- otherwise H-covered diamond(001)-2×1, reaction CH3* → CH2* + H* (decomposition of an adsorbed fragment; the group's H moves to a surface C atom that is bonded to its site) at the two atoms of one dimer (C-CH3 and bare C), 1.01 nm² cell: r2SCAN+rVV10 (remark: this method missed its lab check on barriers) forward reaction barrier, Ea,fwd 1.60 eV, activation energy of the reverse reaction 1.87 eV
- CaMgSi₂O₆ (amorphous), reaction Mg-O + H2O → Mg-OH + H-O of one molecule with one Mg-O bond, at the bond with the lowest TS energy found: r2SCAN on r2SCAN+rVV10 geometries (remark: barely checked against measurements; a learned potential made the glass; probably about 0.2 eV too low, to judge by coupled cluster on molecules; the search is unsure in glasses with a metal; the molecule may have easier ways to react; the attacked bond doesn't fully break; includes the molecule's move from another atom, where it may react more easily) barrier height from the molecule's lowest-energy configuration adjacent to the bond 0.32 eV
- a-Al₂O₃ (7.2 OH/nm²), reaction C3H9OSi* + H2O → C3H10OSi + OH* at a full inhibitor layer of (dimethylamino)trimethylsilane (bound by SiMe3(NMe2) + H* → SiC3H9* + C2H7N; 2.7 per nm²), 1.11 nm² of surface per supercell: rev-vdW-DF2//r2SCAN+rVV10 (remark: r2SCAN+rVV10 missed its lab check on layers' densities and losses; a higher saddle may lie on the way; one patch of a glass that a learned potential made; other bonds change too; the slab has a lower form) ETS − EIS, with the adsorbed state as initial state (IS) 1.21 eV, ETS relative to the separated reactants 0.47 eV
- a-HfO₂ (6.7 OH/nm²), reaction Hf(NEtMe)4 → HfC12H32N4(H)* (in which the surface's O-H bond parts, with what it took from the surface in brackets; Hf(NEtMe)4 = tetrakis(ethylmethylamido)hafnium) at a full inhibitor layer of trimethoxy(propyl)silane (bound by Si(nPr)(OMe)3 + H* → SiC5H13O2* + CH4O; 2.5 per nm²), less one molecule per cell,, 1.19 nm² of surface per supercell: ωB97M-V//r2SCAN+rVV10 (remark: not checked against measurements; crowded by its periodic images; one patch of a glass that a learned potential made) ETS − EIS, with the adsorbed state as initial state (IS) 0.34 eV
- Hf₂Si₂O₅N₂ (amorphous), reaction Si-N + NH3 → Si-NH2 + H-N of one molecule with one Si-N bond, at the bond with the lowest TS energy found: r2SCAN+rVV10 (remark: barely checked against measurements; a learned potential made the glass; probably about 0.2 eV too low, to judge by coupled cluster on molecules; the search is unsure in glasses with a metal; a higher saddle may lie on the way; includes the molecule's move from another atom, where it may react more easily) barrier height from the molecule's lowest-energy configuration adjacent to the bond 0.41 eV
- amorphous SiO2 with one OH group to six Si (modelled as Si36O75H6), reaction Si-OH + NH3 → Si-NH2 + H2O of one molecule with one Si-OH bond, at the bond with the lowest transition state found: rev-vdW-DF2 on r2SCAN+rVV10 geometries (remark: barely checked against measurements; the glass is a bond-switching model; probably about 0.2 eV too low, to judge by coupled cluster on molecules) barrier height from the molecule's lowest-energy configuration adjacent to the bond 1.09 eV
- bare TiN(100), reaction [C4H7O]* + Ru(dmbd)(CO)3 → [C4H7O]Ru(dmbd)(CO)2* + CO (Ru(dmbd)(CO)3 = tricarbonyl(2,3-dimethylbutadiene)ruthenium) at a full inhibitor layer of butanal (bound by butanal → C4H7O* + ½ H2; 5.6 per nm²), less one molecule per cell,, 1.78 nm² cell: rev-vdW-DF2//r2SCAN+rVV10 (remark: not checked against measurements; from a constrained structure, not a true saddle; its electronic state is in doubt) ETS − EIS, with the adsorbed state as initial state (IS) 3.94 eV
- Cu₂O(100) with 5.6 bridging OH/nm² (model of native copper oxide), reaction O-H* + Si(nPr)(OMe)3 → O-Si(nPr)(OMe)2* + MeOH (Si(nPr)(OMe)3 = trimethoxy(propyl)silane), 1.43 nm² of surface per supercell: r2SCAN+rVV10 (remark: this method missed its lab check on barriers) ETS − EIS, with the adsorbed state as initial state (IS) 0.97 eV, ETS relative to the separated reactants -0.16 eV
- Cl-terminated Si(001)-(2×1), reaction GeCl2(g) + Cl* → GeCl3* (insertion in a surface bond) at a surface Ge atom next to Si, simulation box cross-sectional area: 2.36 nm2: RPBE//r2SCAN+rVV10 (remark: not checked against measurements) E(TS) − E(adsorbed reactants) 1.11 eV, TS energy relative to isolated reactants 1.26 eV, activation barrier for the reverse reaction 0.61 eV, maximum cumulative rise in energy from any state to a later one on the reaction profile, net of any dips 1.26 eV
- a-SiO₂ (4.1 OH/nm²), etch step (*O)2SiF2 + CH2F2(g) → (*O)SiF3 + *OCH2F (CH2F2 breaking the Si-O back bond; once the site has reacted with 1 HF), fourfold-coordinated Si, initially 1.57/1.58 Å from its F neighbors and 1.60/1.61 Å from its O neighbors, 1.61 Å bond dissociates, 1.45 nm² simulation cell: RPBE//r2SCAN+rVV10 (remark: r2SCAN+rVV10 missed its lab check on barriers; one patch of a glass that a learned potential made; one site of one small amorphous model; the surface is metastable, as it has a lower form) E(TS) − E(adsorbed reactants) 2.66 eV, TS energy relative to isolated reactants 2.60 eV, reverse barrier height 2.64 eV
- bare Cu(111), reaction tBuCOOH → O2CtBu* + H* (by O-H scission; tBuCOOH = pivalic acid), 0.88 nm² cell: r2SCAN+rVV10 (remark: this method missed its lab check on barriers) ETS − EIS, with the adsorbed state as initial state (IS) 0.65 eV, ETS relative to the separated reactants -0.18 eV
- slab of GaN(101̄0) with one OH adsorbed at each top-layer Ga site and one H at each top-layer N site, etch step *Ga + *NH + HCl(g) + H2O(g) → *Ga-Cl + *NH-H + H2O(g) (HCl splitting its H-Cl bond over Ga and NH, with H2O as the proton's relay), simulation box with 0.99 nm² in-plane area: r2SCAN+rVV10 (remark: not checked against measurements) E(TS) − E(adsorbed reactants) 1.59 eV, TS energy relative to isolated reactants 0.46 eV, Ea,rev (from adsorbed products) 0.21 eV, effective barrier (largest energy rise from an earlier to a later state along the pathway, including desorption) 1.95 eV